- vanadium(III) chloride (space group P-31m), 2D form, 1 ML: DFT-r2SCAN electron affinity χ 6.11 eV
- Mn3Al9Si (space group P63/mmc), point defect Pb_{Al} (13-fold site), substituted fraction x = 1/18: PBEsol+SOC (remark: doubtful: the moment doesn't fit the electron count, so bands are partly filled on this k-mesh) net spin magnetic moment per cell 6.854 μB, maximum site-projected spin moment 1.376 μB, largest absolute orbital contribution to an atom's magnetic moment 0.029 μB
- YPd4Ga8 (space group I4/mmm): DFT-HSE06 D(E) averaged from about 0.4 eV below to about 0.4 eV above E_F 0.258 states/eV per atom, G_H 50.03 GPa, Hill-averaged Young's modulus 130.9 GPa, elastic tensor component C11 191.8 GPa, elastic tensor component C12 89.73 GPa, elastic tensor component C13 69.41 GPa
- BaSr2Zn (space group P4mm): PET-OMAD-S (machine-learned potential) mean atomic volume 41.3 Å3/atom